the gas-phase ligand exchange BH(CH3)2 + AlH3 → BH2CH3 + AlH2(CH3) | PW6B95-D3(BJ)//ωB97X-D3(BJ) (remark: not checked against measurements) | reaction enthalpy at 298 K: 10.9 kJ/mol
protolysis of Al(CH3CH(CH3)O)(CH3)2 by HI in the gas phase, giving Al(CH3CH(CH3)O)(CH3)I and CH4 | CCSD(T)//ωB97X-D3(BJ) | reaction enthalpy at 298 K: -159.5 kJ/mol
gas-phase ligand exchange Ru(acac)2(CO)2 + BH3 → RuH(acac)(CO)2 + BH2OC(CH3)(CHC(CH3)(O)), acac: acetylacetonate | ωB97M-V//ωB97X-D3(BJ) (remark: not checked against measurements) | reaction enthalpy at 298 K: -109.1 kJ/mol | Gibbs energy of reaction at 100 °C and 1 bar: -124.0 kJ/mol | Gibbs energy of reaction at 200 °C and 1 bar: -128.8 kJ/mol | Gibbs energy of reaction at 300 °C and 1 bar: -133.5 kJ/mol | Gibbs energy of reaction at 400 °C and 1 bar: -138.3 kJ/mol
gas-phase formation of Hf(OOH)I3 and HI from HfI4 and H2O2 by protonolysis | CCSD(T)//ωB97X-D3(BJ) (remark: the same calculation in ωB97M-V missed its lab check on transition metals' reaction enthalpies) | reaction enthalpy at 298 K: -16.3 kJ/mol
gas-phase OA reaction Rh(C2H4)(acac) + CH3OH ⟶ RhH(C2H4)(CH3O)(acac), acac: acetylacetonate | ωB97M-V//ωB97X-D3(BJ) (remark: this method missed its lab check on transition metals' reaction enthalpies) | reaction enthalpy at 298 K: -30.2 kJ/mol | Gibbs energy of reaction at 100 °C and 1 bar: 33.6 kJ/mol | Gibbs energy of reaction at 200 °C and 1 bar: 50.9 kJ/mol | Gibbs energy of reaction at 300 °C and 1 bar: 68.1 kJ/mol | Gibbs energy of reaction at 400 °C and 1 bar: 85.0 kJ/mol
gas-phase ligand exchange Pt(CH3)3Cp + Si2H6 → PtH(CH3)2Cp + CH3SiH2SiH3 | r²SCAN-D4//ωB97X-D3(BJ) (remark: not checked against measurements) | reaction enthalpy at 298 K: -52.7 kJ/mol
gas-phase formation of Ta(OH)3F2 and HF from Ta(OH)2F3 and H2O by protonolysis | PBE0-D3(BJ)//ωB97X-D3(BJ) (remark: the same calculation in ωB97M-V missed its lab check on transition metals' reaction enthalpies) | reaction enthalpy at 298 K: 37.2 kJ/mol
abstraction reaction NH2 + Ir(Me-amd)(CO)2 → NH3 + Ir(CH3NC(CH2)NCH3)(CO)2 (gas phase), Me-amd: N,N'-dimethylacetamidinate | PW6B95-D3(BJ)//ωB97X-D3(BJ) (remark: the same calculation in ωB97M-V missed its lab check on transition metals' reaction enthalpies) | reaction enthalpy at 298 K: -50.5 kJ/mol
gas-phase ligand exchange between W(CH3)6 and Zn(C2H5)2 to form W(C2H5)(CH3)5 and Zn(C2H5)(CH3) | ωB97M-V//ωB97X-D3(BJ) (remark: not checked against measurements) | reaction enthalpy at 298 K: -20.9 kJ/mol | Gibbs energy of reaction at 100 °C and 1 bar: -15.4 kJ/mol | Gibbs energy of reaction at 200 °C and 1 bar: -14.5 kJ/mol | Gibbs energy of reaction at 300 °C and 1 bar: -13.6 kJ/mol | Gibbs energy of reaction at 400 °C and 1 bar: -12.9 kJ/mol
the gas-phase protolysis Co(acac)2 + (CH3)3CNH2 → Co((CH3)3CNH)(acac) + Hacac, Hacac: acetylacetone (enol), acac: acetylacetonate | r²SCAN-D4//ωB97X-D3(BJ) (remark: the same calculation in ωB97M-V missed its lab check on transition metals' reaction enthalpies) | reaction enthalpy at 298 K: 137.1 kJ/mol
the gas-phase ligand exchange Hf(CH3O)4 + GeH4 → HfH(CH3O)3 + GeH3OCH3 | ωB97M-V//ωB97X-D3(BJ) (remark: not checked against measurements) | reaction enthalpy at 298 K: 136.9 kJ/mol | Gibbs energy of reaction at 100 °C and 1 bar: 125.1 kJ/mol | Gibbs energy of reaction at 200 °C and 1 bar: 120.4 kJ/mol | Gibbs energy of reaction at 300 °C and 1 bar: 115.4 kJ/mol | Gibbs energy of reaction at 400 °C and 1 bar: 110.2 kJ/mol
gas-phase addition reaction Rh[MeC(NMe)2](CO) + SiH2Cl2 → RhH[MeC(NMe)2](SiHCl2)(CO), Me-amd: N,N'-dimethylacetamidinate | PW6B95-D3(BJ)//ωB97X-D3(BJ) (remark: the same calculation in ωB97M-V missed its lab check on transition metals' reaction enthalpies) | reaction enthalpy at 298 K: -175.8 kJ/mol
gas-phase formation of Ta(CH3CH2O)(CH3)3Cl and HCl from Ta(CH3)3Cl2 and CH3CH2OH by protonolysis | ωB97M-V//ωB97X-D3(BJ) (remark: this method missed its lab check on transition metals' reaction enthalpies) | reaction enthalpy at 298 K: -17.6 kJ/mol | Gibbs energy of reaction at 100 °C and 1 bar: -13.1 kJ/mol | Gibbs energy of reaction at 200 °C and 1 bar: -11.5 kJ/mol | Gibbs energy of reaction at 300 °C and 1 bar: -9.9 kJ/mol | Gibbs energy of reaction at 400 °C and 1 bar: -8.3 kJ/mol
gas-phase oxidative addition WCp2 + HF → WHCp2F | PW6B95-D3(BJ)//ωB97X-D3(BJ) (remark: the same calculation in ωB97M-V missed its lab check on transition metals' reaction enthalpies; strong spin-orbit coupling is left out) | reaction enthalpy at 298 K: -192.7 kJ/mol
the gas-phase ligand exchange AlH(CH3)2 + SnCl4 → AlH(CH3)Cl + Sn(CH3)Cl3 | ωB97M-V//ωB97X-D3(BJ) (remark: not checked against measurements) | reaction enthalpy at 298 K: -101.1 kJ/mol | Gibbs energy of reaction at 100 °C and 1 bar: -106.1 kJ/mol | Gibbs energy of reaction at 200 °C and 1 bar: -107.5 kJ/mol | Gibbs energy of reaction at 300 °C and 1 bar: -108.9 kJ/mol | Gibbs energy of reaction at 400 °C and 1 bar: -110.3 kJ/mol
the gas-phase abstraction RuCl2(CO)3 + SiCl3 → RuCl(CO)3 + SiCl4 | ωB97M-V//ωB97X-D3(BJ) (remark: this method missed its lab check on transition metals' reaction enthalpies) | reaction enthalpy at 298 K: -179.9 kJ/mol | Gibbs energy of reaction at 100 °C and 1 bar: -174.3 kJ/mol | Gibbs energy of reaction at 200 °C and 1 bar: -172.9 kJ/mol | Gibbs energy of reaction at 300 °C and 1 bar: -171.5 kJ/mol | Gibbs energy of reaction at 400 °C and 1 bar: -170.0 kJ/mol
gas-phase formation of InF3 and CH4 from In(CH3)F2 and HF by protonolysis | ωB97M-V//ωB97X-D3(BJ) | reaction enthalpy at 298 K: -30.2 kJ/mol | Gibbs energy of reaction at 100 °C and 1 bar: -23.4 kJ/mol | Gibbs energy of reaction at 200 °C and 1 bar: -21.8 kJ/mol | Gibbs energy of reaction at 300 °C and 1 bar: -19.9 kJ/mol | Gibbs energy of reaction at 400 °C and 1 bar: -18.0 kJ/mol
the gas-phase protolysis GaF3 + H2O2 → Ga(OOH)F2 + HF | PW6B95-D3(BJ)//ωB97X-D3(BJ) | reaction enthalpy at 298 K: 24.6 kJ/mol
gas-phase formation of Al(C2H5)2Br and C2H6 from Al(C2H5)3 and HBr by protonolysis | CCSD(T)//ωB97X-D3(BJ) | reaction enthalpy at 298 K: -184.7 kJ/mol
the gas-phase protolysis HfH2F2 + H2 → HfH3F + HF | CCSD(T)//ωB97X-D3(BJ) (remark: the same calculation in ωB97M-V missed its lab check on transition metals' reaction enthalpies) | reaction enthalpy at 298 K: 232.8 kJ/mol
the gas-phase protolysis SnCl4 + H2O2 → Sn(OOH)Cl3 + HCl | CCSD(T)//ωB97X-D3(BJ) | reaction enthalpy at 298 K: 51.6 kJ/mol
gas-phase ligand exchange between ReF6 and AlCl3 to form ReClF5 and AlCl2F | r²SCAN-D4//ωB97X-D3(BJ) (remark: not checked against measurements; strong spin-orbit coupling is left out) | reaction enthalpy at 298 K: -16.8 kJ/mol
gas-phase abstraction by Cl from Al(CH3CH(CH3)O)(CH3)2, giving Al(CH3C(CH3)O)(CH3)2 + HCl | PW6B95-D3(BJ)//ωB97X-D3(BJ) | reaction enthalpy at 298 K: -52.9 kJ/mol
gas-phase formation of Pt(OH)2(CO)2 and HCl from Pt(OH)Cl(CO)2 and H2O by protonolysis | r²SCAN-D4//ωB97X-D3(BJ) (remark: the same calculation in ωB97M-V missed its lab check on transition metals' reaction enthalpies) | reaction enthalpy at 298 K: 76.3 kJ/mol